formula & functional & interface energy [J/m²] \\
\hline
GaP(001)/TaPd₃ interface & DFT (r2SCAN) & 0.51 \\